Relaxed structures from a DFT study of these cases:
- a regular Si-Si bond with added S near the interface of SiO2 on Si(001)
- a regular Si-Si bond near the interface of SiO2 on Si(001)

They can include metastable forms and reference structures, such as a clean host or a free molecule. Learned potentials proposed many of the starting structures, and made any amorphous part.

A periodic cell (H6O86SSi166), relaxed in r2SCAN:
259
Lattice="12.1738 0 0 0 12.1738 0 -0.3008 0.1299 29.8115" pbc="T T T"
O 3.792 1.362 0.2
O 5.775 6.017 0.233
Si 9.361 11.241 0.179
Si 2.534 8.968 0.393
O 10.383 10.015 0.428
Si 2.233 0.924 0.519
Si 11.837 7.619 0.56
Si 5.272 1.895 0.676
Si 11.883 3.881 0.719
Si 4.281 5.518 0.73
Si 7.087 10.565 0.705
Si 9.527 3.225 0.835
Si 7.163 6.678 0.849
O 9.918 0.186 1.197
Si 2.299 10.985 1.67
Si 8.38 4.966 1.933
Si 3.452 7.362 1.906
Si 10.874 9.339 1.857
Si 6.08 0.095 1.964
Si 1.078 2.414 1.951
Si 12.082 5.842 1.983
Si 4.748 3.687 2.074
Si 7.044 8.633 2.126
Si 9.63 1.397 2.265
Si 0.459 10.385 3.13
Si 4.125 11.575 3.169
Si 2.865 3.111 3.342
Si 10.188 5.565 3.346
Si 1.696 6.649 3.307
Si 9.01 9.083 3.339
Si 6.597 4.312 3.362
Si 5.195 8.037 3.39
Si 7.761 0.716 3.47
Si 11.548 1.803 3.477
Si 3.491 1.212 4.598
Si 1.06 8.559 4.572
Si 10.832 3.707 4.693
Si 2.327 4.91 4.737
Si 5.944 6.17 4.672
Si 4.651 9.852 4.713
Si 8.409 10.967 4.676
Si 12.078 12.092 4.707
Si 7.156 2.526 4.788
Si 9.606 7.333 4.765
Si 1.718 0.594 6.034
Si 5.291 1.85 6.031
Si 11.465 7.969 6.039
Si 2.844 9.173 6.03
Si 6.555 10.377 6.026
Si 9.023 3.092 6.084
Si 0.476 4.317 6.058
Si 4.157 5.517 6.065
Si 7.759 6.732 6.074
Si 10.222 11.56 6.057
Si 5.954 0.034 7.39
Si 9.63 1.239 7.399
Si 1.09 2.454 7.374
Si 4.732 3.673 7.411
Si 8.392 4.909 7.434
Si 12.063 6.141 7.412
Si 3.522 7.354 7.397
Si 7.162 8.562 7.42
Si 10.828 9.759 7.435
Si 2.289 10.976 7.43
Si 7.79 0.644 8.746
Si 11.449 1.861 8.758
Si 2.907 3.072 8.755
Si 6.563 4.273 8.777
Si 10.234 5.526 8.77
Si 1.714 6.725 8.771
Si 5.348 7.94 8.782
Si 8.997 9.146 8.788
Si 0.47 10.394 8.793
Si 4.135 11.579 8.759
Si 12.05 0.059 10.14
Si 3.524 1.245 10.109
Si 7.203 2.46 10.13
Si 10.861 3.696 10.124
Si 2.334 4.895 10.13
Si 5.952 6.096 10.148
Si 1.085 8.548 10.117
Si 4.75 9.77 10.131
Si 8.397 11 10.115
Si 9.602 7.31 10.155
Si 1.708 0.657 11.497
Si 5.361 1.842 11.458
Si 9.031 3.103 11.486
Si 0.532 4.274 11.493
Si 4.136 5.493 11.534
Si 7.781 6.68 11.526
Si 11.444 7.924 11.483
Si 2.915 9.14 11.46
Si 6.577 10.396 11.479
Si 10.217 11.623 11.477
Si 9.647 1.294 12.838
Si -0.062 6.099 12.832
Si 7.16 8.55 12.809
Si 10.803 9.767 12.794
Si 2.299 10.962 12.788
Si 5.966 12.223 12.846
Si 1.155 2.478 12.91
Si 4.784 3.635 12.859
Si 8.418 4.867 12.936
Si 3.503 7.348 12.87
Si 8.966 9.191 14.146
Si 0.474 10.323 14.118
Si 4.111 11.549 14.148
Si 7.803 0.747 14.18
Si 11.466 1.884 14.228
Si 10.331 5.505 14.209
Si 5.345 7.978 14.187
Si 3.031 3.003 14.292
Si 6.553 4.226 14.295
Si 1.713 6.694 14.27
Si 5.955 6.163 15.511
Si 9.707 7.396 15.464
Si 8.349 11.065 15.456
Si -0.121 12.148 15.457
Si 3.572 1.1 15.643
Si 10.898 3.692 15.646
Si 2.499 4.881 15.604
Si 1.032 8.543 15.585
Si 4.745 9.783 15.572
Si 7.133 2.397 15.765
Si 7.925 6.589 16.671
Si 1.766 0.106 16.837
Si 6.414 10.937 16.787
Si 10.255 11.427 16.756
Si 8.873 3.554 16.914
Si 0.672 4.301 16.908
Si 11.24 8.456 16.923
Si 2.809 9.349 16.855
Si 5.523 1.062 17.01
Si 4.287 5.566 17.039
O 8.277 5.066 17.164
O 10.703 9.945 17.297
O 2.301 10.819 17.359
O 0.361 5.785 17.507
H 4.782 4.342 17.738
H 10.005 0.139 17.925
O 7.826 7.635 17.92
O 1.286 0.792 18.233
O 1.04 3.379 18.211
O 3.048 8.414 18.198
O 6.854 10.172 18.185
O 11.376 7.833 18.431
O 9.227 3.102 18.451
Si 4.131 7.292 18.684
Si 11.747 6.314 18.812
Si 7.007 8.69 18.821
O 10.405 5.451 18.991
O 5.521 8.078 18.982
Si 1.606 2.128 19.067
Si 4.626 1.385 19.218
O 3.219 2.239 19.256
Si 9.69 4.145 19.613
O 4.337 12.063 19.816
O 0.55 6.214 20.079
O 5.666 2.155 20.201
O 3.728 6.699 20.169
O 7.826 8.85 20.199
O 0.824 2.005 20.479
O 10.776 3.404 20.513
O 8.434 4.666 20.457
H 2.184 11.023 20.672
O 6.097 5.732 20.809
O 8.072 1.52 21.078
H 2.408 7.983 21.075
Si 3.528 11.415 21.087
O 10.641 0.87 21.188
Si 11.573 2.207 21.215
O 8.719 11.182 21.151
Si 4.734 6.357 21.418
Si 6.612 2.054 21.511
Si 7.301 4.947 21.545
Si 8.178 9.704 21.524
Si 0.601 6.824 21.573
O 4.326 10.123 21.648
Si 9.146 0.466 21.681
O 1.684 8.014 21.709
O 11.302 7.404 21.89
O 6.766 3.537 22.139
O 5.094 7.71 22.211
O 3.446 0.352 22.265
O 4.066 5.254 22.389
O 9.341 9.021 22.388
O 6.822 9.771 22.395
O 5.961 1.071 22.633
O 0.908 5.589 22.574
Si 5.302 9.264 22.595
O 11.82 2.681 22.741
O 7.802 5.863 22.787
Si 10.509 8.162 23.062
Si 4.453 1.144 23.245
O 4.021 2.694 23.209
O 10.001 4.59 23.197
O 9.043 0.567 23.3
Si 3.953 4.234 23.643
Si 11.037 3.543 23.864
Si 9.001 5.678 23.861
O 11.591 9.036 23.914
Si 1.159 5.293 24.137
O 9.798 7.074 24.054
O 4.986 9.443 24.18
O 2.51 4.45 24.33
O 11.369 0.315 24.384
Si 9.901 0.961 24.607
O 4.405 0.484 24.733
O -0.054 4.383 24.727
O 10.137 2.555 24.775
O 5.092 4.529 24.76
O 1.846 12.162 24.84
O 1.274 6.697 24.913
O 4.965 7.072 25.214
O 8.458 5.128 25.275
Si 5.539 8.567 25.434
O 7.173 8.597 25.412
O 9.776 9.817 25.416
Si 11.377 9.456 25.477
Si 0.356 12.242 25.465
Si 3.186 0.157 25.752
O 9.174 0.452 25.942
Si 5.041 5.638 25.944
O 0 10.759 26.045
Si 8.459 9.24 26.171
Si 1.186 7.42 26.355
O -0.231 8.224 26.4
O 0.398 1.346 26.494
O 2.374 8.514 26.474
O 3.306 11.027 26.697
O 2.99 1.421 26.758
Si 7.835 4.935 26.75
O 6.396 5.669 26.824
O 3.755 5.328 26.862
O 9.226 8.035 26.934
O 4.928 9.075 26.851
O 7.825 10.543 26.918
O 7.487 3.399 27.111
Si 3.405 9.503 27.232
Si 8.411 12.028 27.218
Si 1.607 1.96 27.427
O 1.363 6.236 27.471
O 1.776 3.584 27.551
O 7.254 0.882 27.703
Si 2.457 5.057 27.787
O 8.901 5.561 27.827
Si 9.231 7.105 28.243
Si 7.27 2.374 28.345
O 9.403 11.866 28.48
O 3.1 9.386 28.829
O 1.261 1.264 28.854
H -0.162 4.264 29.132
O 10.591 7.258 29.103
S 7.565 8.004 29.083
O 5.878 2.509 29.189
O 8.532 2.654 29.32
O 2.976 5.203 29.318
H 5.981 10.515 29.281
O 0.758 8.449 29.791

A periodic cell (H6O86SSi166), relaxed in r2SCAN:
259
Lattice="12.1738 0 0 0 12.1738 0 -0.3008 0.1299 29.8115" pbc="T T T"
S 7.658 7.52 0.043
O 1.067 8.338 0.015
Si 9.371 11.267 0.12
O 3.81 1.374 0.157
Si 2.541 8.98 0.432
O 10.317 9.985 0.423
Si 2.255 0.938 0.504
Si 7.105 10.717 0.64
Si 5.264 1.946 0.675
Si 4.073 5.376 0.7
Si 11.857 7.681 0.657
Si 11.896 3.887 0.765
Si 9.572 3.194 0.96
O 10.01 0.171 1.134
Si 2.343 11.005 1.68
Si 3.478 7.315 1.851
Si 7.296 8.748 1.907
Si 10.925 9.431 1.876
Si 6.093 0.161 1.959
Si 1.101 2.401 1.964
Si 8.325 4.863 2.016
Si 12.089 5.853 2.01
Si 4.702 3.662 2.135
Si 9.708 1.324 2.268
Si 5.4 7.906 3.143
Si 0.518 10.424 3.142
Si 4.179 11.552 3.157
Si 1.736 6.633 3.311
Si 9.112 9.088 3.35
Si 2.863 3.046 3.395
Si 6.598 4.198 3.416
Si 10.174 5.54 3.351
Si 7.815 0.676 3.457
Si 11.593 1.77 3.499
Si 3.528 1.153 4.63
Si 6.012 6.12 4.626
Si 1.1 8.549 4.554
Si 4.798 9.734 4.557
Si 10.861 3.688 4.689
Si 2.352 4.886 4.745
Si 8.442 10.942 4.681
Si -0.045 12.082 4.744
Si 7.176 2.437 4.823
Si 9.651 7.311 4.765
Si 2.954 9.12 5.937
Si 4.206 5.501 6.034
Si 11.51 7.955 6.035
Si 6.591 10.325 6.003
Si 1.766 0.557 6.067
Si 5.319 1.784 6.062
Si 9.053 3.058 6.079
Si 0.502 4.29 6.064
Si 7.796 6.707 6.059
Si 10.259 11.536 6.061
Si 9.661 1.213 7.401
Si 1.129 2.431 7.381
Si 4.773 3.651 7.391
Si 8.424 4.881 7.421
Si 12.092 6.119 7.407
Si 3.563 7.325 7.371
Si 7.195 8.525 7.412
Si 10.865 9.733 7.434
Si 2.371 10.908 7.391
Si 5.976 12.142 7.395
Si 7.817 0.607 8.737
Si 2.948 3.058 8.746
Si 11.482 1.835 8.755
Si 6.594 4.25 8.766
Si 10.26 5.503 8.761
Si 1.75 6.705 8.752
Si 5.377 7.913 8.771
Si 9.028 9.118 8.782
Si 0.53 10.353 8.763
Si 4.167 11.533 8.768
Si 3.555 1.221 10.095
Si 7.225 2.431 10.116
Si 10.886 3.672 10.117
Si 2.363 4.877 10.12
Si 5.976 6.07 10.139
Si 9.624 7.282 10.149
Si 1.115 8.518 10.108
Si 4.777 9.731 10.136
Si 8.425 10.97 10.11
Si -0.077 12.198 10.116
Si 1.737 0.64 11.485
Si 5.384 1.822 11.451
Si 9.05 3.081 11.474
Si 0.556 4.258 11.482
Si 4.159 5.474 11.528
Si 7.8 6.659 11.519
Si 11.468 7.901 11.472
Si 2.937 9.113 11.459
Si 6.602 10.371 11.477
Si 10.254 11.597 11.457
Si 9.671 1.271 12.82
Si -0.047 6.079 12.827
Si 7.178 8.526 12.806
Si 10.823 9.745 12.781
Si 2.322 10.944 12.776
Si 5.985 12.202 12.838
Si 1.175 2.462 12.897
Si 4.8 3.616 12.854
Si 8.431 4.845 12.928
Si 3.52 7.324 12.868
Si 8.982 9.177 14.136
Si 0.492 10.308 14.101
Si 4.127 11.536 14.142
Si 7.821 0.731 14.165
Si 11.482 1.875 14.214
Si 10.339 5.491 14.201
Si 5.358 7.961 14.183
Si 3.043 2.99 14.289
Si 6.564 4.212 14.291
Si 1.726 6.676 14.266
Si 8.358 11.052 15.445
Si -0.109 12.135 15.434
Si 5.96 6.149 15.512
Si 9.712 7.384 15.459
Si 3.58 1.086 15.638
Si 10.903 3.679 15.638
Si 2.503 4.867 15.607
Si 1.042 8.532 15.571
Si 4.754 9.768 15.565
Si 7.142 2.378 15.754
Si 7.928 6.583 16.672
Si 10.266 11.424 16.735
Si 1.767 0.092 16.825
Si 2.814 9.339 16.845
Si 6.421 10.925 16.777
Si 8.873 3.542 16.903
Si 0.667 4.295 16.906
Si 11.247 8.453 16.904
Si 5.529 1.048 17.008
Si 4.29 5.553 17.044
O 8.276 5.054 17.145
O 10.717 9.944 17.276
O 2.308 10.809 17.35
O 0.356 5.772 17.522
H 4.787 4.329 17.742
H 10.021 0.141 17.902
O 7.823 7.617 17.933
O 1.265 0.772 18.217
O 1.026 3.362 18.202
O 3.043 8.402 18.187
O 6.86 10.159 18.173
O 9.212 3.103 18.447
O 11.373 7.838 18.415
Si 4.123 7.284 18.686
Si 11.722 6.319 18.807
Si 7.001 8.681 18.821
O 10.367 5.472 18.973
O 5.511 8.076 18.979
Si 1.583 2.107 19.055
Si 4.613 1.378 19.214
O 3.195 2.212 19.242
Si 9.661 4.163 19.6
O 4.346 12.056 19.827
O 0.494 6.237 20.097
O 5.623 2.183 20.199
O 3.705 6.713 20.177
O 7.799 8.858 20.208
O 8.402 4.676 20.448
O 0.79 1.995 20.462
O 10.761 3.437 20.495
H 2.172 11.022 20.639
O 6.066 5.755 20.802
O 8.016 1.543 21.075
H 2.398 8.005 21.05
O 8.676 11.211 21.138
Si 3.499 11.432 21.088
O 10.595 0.91 21.186
Si 11.545 2.234 21.199
Si 4.71 6.378 21.43
Si 6.561 2.084 21.515
Si 7.271 4.971 21.537
Si 8.139 9.735 21.523
Si 0.57 6.892 21.57
Si 9.099 0.496 21.67
O 1.658 8.079 21.662
O 4.281 10.161 21.717
O 11.289 7.494 21.917
O 6.727 3.567 22.14
O 3.377 0.407 22.227
O 5.064 7.735 22.218
O 4.058 5.277 22.415
O 9.297 9.067 22.399
O 6.786 9.801 22.398
O 5.89 1.117 22.639
O 0.89 5.669 22.58
Si 5.274 9.283 22.625
O 11.804 2.738 22.715
O 7.763 5.901 22.77
Si 10.459 8.214 23.087
Si 4.375 1.175 23.236
O 3.935 2.724 23.24
O 9.949 4.635 23.186
O 8.995 0.601 23.288
Si 3.897 4.266 23.671
Si 11.009 3.6 23.831
Si 8.95 5.722 23.859
O 11.481 9.103 23.989
Si 1.108 5.371 24.144
O 9.758 7.107 24.056
O 4.993 9.437 24.221
O 11.327 0.318 24.347
O 2.463 4.539 24.353
Si 9.882 1.012 24.57
O 4.307 0.471 24.702
O 10.125 2.599 24.731
O -0.101 4.444 24.707
O 5.009 4.526 24.826
O 1.183 6.771 24.933
O 1.749 12.08 24.864
O 4.809 7.071 25.23
O 8.383 5.22 25.277
Si 5.448 8.535 25.491
O 9.609 9.672 25.539
Si 0.258 12.205 25.478
O 7.083 8.539 25.622
Si 11.224 9.442 25.561
Si 3.105 0.139 25.738
O 9.194 0.548 25.932
Si 4.921 5.648 25.993
O -0.179 10.765 26.107
Si 8.23 9.431 26.347
Si 1.06 7.439 26.4
O 0.304 1.305 26.506
O 11.787 8.199 26.469
O 2.22 8.559 26.554
O 2.902 1.422 26.715
O 7.549 10.854 26.701
O 3.261 11.032 26.708
Si 7.801 5.164 26.787
O 6.299 5.768 26.823
O 4.816 9.038 26.894
O 3.667 5.324 26.962
O 7.631 3.616 27.208
Si 8.326 12.202 27.166
Si 3.312 9.518 27.265
Si 1.522 1.939 27.402
O 1.637 3.565 27.463
O 1.247 6.225 27.475
O 7.273 1.12 27.688
O 8.842 6.078 27.673
O 8.809 8.729 27.676
Si 2.307 5.018 27.797
Si 7.322 2.577 28.415
O 9.32 11.821 28.388
Si 9.082 7.422 28.544
O 1.246 1.261 28.854
O 3.074 9.435 28.866
O 5.893 2.613 29.227
H -0.195 4.23 29.159
O 10.519 7.412 29.242
H 6.026 10.534 29.223
O 8.588 2.663 29.41
O 2.667 5.051 29.38
Si 6.805 5.496 29.794
O 5.184 5.829 29.784

A periodic cell (H6O86SSi166), relaxed in r2SCAN:
259
Lattice="12.1738 0 0 0 12.1738 0 -0.3008 0.1299 29.8115" pbc="T T T"
S 7.571 7.806 0.008
Si 9.441 11.353 0.117
O 3.813 1.385 0.181
Si 2.505 8.969 0.393
O 10.325 10.031 0.429
Si 2.26 0.933 0.509
Si 4.131 5.343 0.623
Si 7.156 10.917 0.637
Si 5.249 1.971 0.731
Si 11.929 3.907 0.732
Si 11.824 7.68 0.668
Si 9.599 3.219 0.87
O 10.116 0.251 1.112
Si 6.661 6.18 1.146
Si 2.364 10.995 1.669
Si 3.487 7.295 1.76
Si 7.315 8.99 1.933
Si 10.939 9.459 1.875
Si 6.085 0.227 2.025
Si 1.113 2.417 1.956
Si 8.387 4.839 2.002
Si 12.116 5.855 2.009
Si 4.702 3.701 2.158
Si 9.732 1.383 2.25
Si 5.53 7.732 2.925
Si 0.543 10.433 3.134
Si 4.196 11.511 3.178
Si 1.778 6.638 3.281
Si 2.868 3.055 3.407
Si 6.63 4.19 3.428
Si 10.205 5.546 3.352
Si 9.143 9.146 3.363
Si 7.858 0.697 3.464
Si 11.605 1.809 3.502
Si 1.135 8.555 4.539
Si 4.84 9.636 4.497
Si 3.541 1.141 4.616
Si 6.033 6.115 4.63
Si 10.872 3.707 4.711
Si 2.37 4.904 4.747
Si 8.46 10.97 4.708
Si -0.036 12.101 4.729
Si 7.209 2.438 4.84
Si 9.65 7.328 4.751
Si 2.993 9.134 5.919
Si 4.226 5.515 6.039
Si 11.528 7.963 6.011
Si 6.575 10.33 5.978
Si 1.777 0.567 6.059
Si 5.329 1.79 6.052
Si 9.07 3.078 6.102
Si 0.52 4.315 6.068
Si 7.804 6.721 6.062
Si 10.281 11.559 6.07
Si 9.678 1.229 7.415
Si 1.142 2.443 7.375
Si 4.784 3.658 7.385
Si 8.438 4.904 7.431
Si -0.071 6.141 7.407
Si 3.574 7.343 7.366
Si 7.206 8.55 7.402
Si 10.883 9.74 7.424
Si 2.38 10.909 7.377
Si 5.991 12.146 7.383
Si 7.824 0.619 8.735
Si 2.96 3.067 8.743
Si 11.5 1.851 8.76
Si 6.603 4.261 8.765
Si 10.275 5.52 8.766
Si 1.764 6.722 8.75
Si 5.391 7.927 8.763
Si 9.041 9.131 8.772
Si 0.544 10.363 8.758
Si 4.175 11.546 8.755
Si 3.563 1.23 10.091
Si 7.235 2.443 10.116
Si 10.9 3.687 10.12
Si 2.373 4.889 10.115
Si 5.985 6.084 10.136
Si 9.635 7.3 10.148
Si 1.125 8.531 10.108
Si 4.787 9.746 10.128
Si 8.438 10.982 10.106
Si -0.067 12.206 10.114
Si 5.392 1.833 11.448
Si 1.746 0.65 11.484
Si 9.06 3.093 11.473
Si 0.569 4.271 11.483
Si 4.168 5.486 11.526
Si 7.81 6.672 11.516
Si 11.477 7.914 11.473
Si 2.948 9.125 11.454
Si 6.612 10.385 11.472
Si 10.263 11.61 11.456
Si 9.679 1.282 12.821
Si -0.038 6.09 12.828
Si 7.185 8.54 12.803
Si 10.832 9.759 12.78
Si 2.331 10.953 12.775
Si 5.994 12.215 12.837
Si 1.181 2.473 12.897
Si 4.806 3.627 12.853
Si 8.441 4.858 12.926
Si 3.527 7.337 12.865
Si 8.989 9.19 14.133
Si 0.501 10.32 14.102
Si 4.134 11.546 14.14
Si 7.829 0.744 14.169
Si 11.488 1.887 14.217
Si 10.347 5.5 14.203
Si 5.365 7.975 14.179
Si 3.048 3.001 14.288
Si 6.574 4.223 14.288
Si 1.734 6.689 14.266
Si 8.362 11.062 15.447
Si -0.102 12.146 15.435
Si 5.967 6.161 15.503
Si 9.722 7.397 15.455
Si 3.582 1.096 15.636
Si 10.902 3.688 15.647
Si 2.503 4.876 15.608
Si 1.05 8.543 15.572
Si 4.761 9.779 15.566
Si 7.15 2.394 15.759
Si 7.934 6.599 16.661
Si 10.272 11.436 16.734
Si 1.77 0.103 16.83
Si 2.821 9.35 16.847
Si 6.426 10.936 16.781
Si 8.873 3.56 16.925
Si 0.666 4.305 16.91
Si 11.254 8.466 16.906
Si 5.532 1.061 16.999
Si 4.298 5.562 17.033
O 8.279 5.075 17.149
O 10.723 9.957 17.279
O 2.313 10.82 17.355
O 0.349 5.78 17.529
H 4.797 4.341 17.736
H 10.027 0.154 17.9
O 7.832 7.641 17.915
O 1.264 0.781 18.224
O 1.015 3.371 18.209
O 3.053 8.412 18.19
O 6.856 10.173 18.183
O 11.38 7.853 18.418
O 9.192 3.138 18.48
Si 4.131 7.287 18.677
Si 11.721 6.334 18.813
Si 7.005 8.689 18.817
O 10.361 5.496 18.993
O 5.521 8.072 18.978
Si 1.577 2.119 19.059
Si 4.605 1.39 19.195
O 3.19 2.229 19.237
Si 9.664 4.189 19.633
O 4.331 12.064 19.796
O 0.494 6.246 20.103
O 5.613 2.188 20.188
O 3.722 6.697 20.162
O 7.807 8.846 20.206
O 0.792 2.007 20.474
O 10.777 3.457 20.51
O 8.44 4.704 20.53
H 2.152 11.026 20.597
O 6.093 5.749 20.847
O 8.002 1.507 21.031
Si 3.481 11.431 21.047
O 10.59 0.907 21.142
H 2.373 7.989 21.085
O 8.705 11.182 21.138
Si 11.539 2.231 21.2
Si 4.715 6.371 21.424
Si 6.557 2.056 21.494
Si 8.133 9.719 21.524
Si 9.101 0.485 21.637
Si 7.278 4.951 21.6
Si 0.55 6.859 21.593
O 1.659 8.024 21.728
O 4.258 10.152 21.666
O 11.267 7.465 21.934
O 6.736 3.525 22.147
O 3.359 0.395 22.198
O 5.054 7.736 22.205
O 4.043 5.27 22.395
O 9.259 9.029 22.428
O 6.763 9.815 22.37
O 5.883 1.075 22.605
O 0.836 5.612 22.586
Si 5.251 9.291 22.59
O 11.758 2.688 22.738
O 7.723 5.834 22.891
Si 10.436 8.184 23.103
Si 4.369 1.152 23.203
O 3.953 2.707 23.207
O 8.993 0.619 23.251
O 9.916 4.587 23.283
Si 3.9 4.247 23.642
Si 10.992 3.541 23.882
Si 8.939 5.692 23.954
O 11.461 9.076 24
Si 1.095 5.312 24.145
O 9.747 7.083 24.089
O 4.948 9.454 24.182
O 2.461 4.493 24.324
O 11.282 0.245 24.372
Si 9.846 0.961 24.572
O 4.292 0.451 24.67
O -0.092 4.374 24.736
O 10.126 2.535 24.797
O 5.019 4.522 24.788
O 1.727 12.071 24.83
O 1.167 6.711 24.935
O 4.803 7.069 25.169
O 8.445 5.25 25.43
Si 5.424 8.54 25.436
O 7.059 8.555 25.524
Si 0.246 12.164 25.478
Si 11.228 9.408 25.577
O 9.618 9.671 25.585
Si 3.087 0.115 25.7
O 9.074 0.463 25.876
Si 4.907 5.655 25.944
O -0.15 10.718 26.118
Si 8.231 9.326 26.338
Si 1.056 7.395 26.395
O 0.293 1.26 26.509
O 11.785 8.155 26.473
O 2.219 8.513 26.52
O 2.894 1.388 26.692
O 3.238 10.999 26.655
O 6.253 5.788 26.824
Si 7.71 5.103 26.862
O 3.631 5.324 26.874
O 4.806 9.018 26.856
O 7.586 10.716 26.86
O 7.428 3.564 27.23
Si 3.296 9.491 27.227
Si 8.329 12.12 27.189
Si 1.519 1.907 27.388
O 1.626 3.535 27.416
O 1.241 6.193 27.487
O 8.787 8.386 27.515
O 7.254 1.021 27.724
Si 2.31 4.979 27.745
O 8.617 5.817 28.031
Si 7.275 2.484 28.421
O 9.408 11.859 28.37
Si 8.981 7.276 28.632
O 3.038 9.425 28.824
O 1.261 1.255 28.852
H -0.138 4.265 29.136
H 6.064 10.681 29.245
O 5.904 2.585 29.287
O 8.589 2.691 29.338
O 2.765 4.963 29.301
O 10.42 7.349 29.319
O 5.347 5.694 29.776
O 0.714 8.472 29.79
